Q: What does AM05 give for Sb2CrO2Te3 [I4/mmm]?
A: The electronic density of states near the Fermi level (within about 0.2 eV) is 0.565 states/eV per atom, the degree of spin polarisation around EF is 21.61 % and the largest on-site spin moment is 3.182 Bohr magnetons.